Simulation summary

r²SCAN predicts that a (100)-oriented surface of Ag$_3$Cu in No. 129 (5.7-Å-thick slab) has a workfunction of 4.21 eV. PBEsol predicts that a (100)-oriented surface of BaCu$_2$GaS$_4$ in No. 121 (12.7-Å-thick slab) has a workfunction of 5.19 eV. r²SCAN+D3(BJ)-ATM gives a (010)-oriented surface of Sr$_2$GeAsSb in No. 2 (14.0-Å-thick slab) a workfunction of 3.25 eV. LDA gives the (001) surface of FePt2 in I41/amd (11.5 Å film) a workfunction of 5.18 eV. HSE06 predicts that a (11$\bar{2}$0)-oriented surface of La$_3$Bi$_2$Te in No. 164 (6.9-Å-thick slab) has a workfunction of 3.19 eV. PBEsol gives a (010)-oriented surface of Hg$_3$Se$_2$Te in No. 9 (20.0-Å-thick slab) a workfunction of 5.03 eV. N12 gives the (110) surface of ZrNi5Al4 in P4/mmm (8.2 Å film) a workfunction of 4.12 eV. HISS gives a (10$\bar{1}$1) surface slab of Ta$_6$Al$_7$ (ca. 13 Å thick, outermost aluminum exchanged for germanium) a workfunction of 3.93 eV. WC predicts that a (001)-oriented surface of HfVGe in No. 129 (21.6-Å-thick slab) has a workfunction of 2.98 eV. PBEsol+SOC gives a (0001) film of Rh2Pd3 (about 11 Å thick ({111} on the underlying cubic axes), with Co for the outermost Rh) a workfunction of 4.89 eV. LDA predicts that a (10$\bar{1}$1)-oriented surface of SrSn$_2$Ge$_2$ in No. 164 (10.6-Å-thick slab) has a workfunction of 3.86 eV. HSE06 predicts that a (100) surface slab of AlB$_2$P$_2$As (≈9-Å-thick layer with the outermost As substituted by Sb, indices in the ordered crystal's lattice basis) has a workfunction of 4.79 eV. HSE06 gives a (11$\bar{2}$0)-oriented surface of ordered Zr$_{0.5}$Ti$_{0.5}$B$_2$ in No. 191 (4.6-Å-thick slab) a workfunction of 4.23 eV. PBEsol predicts that the (101) surface of Au2SiTe4 in I-42m (10.4 Å film) has a workfunction of 4.87 eV. PBEsol gives the (11-20) surface of RhCo2Ni in P3m1 (5.1 Å film) a workfunction of 4.63 eV. LDA gives the (100) surface of Ta2Al3 in Fdd2 (4.6 Å film) a workfunction of 4.72 eV.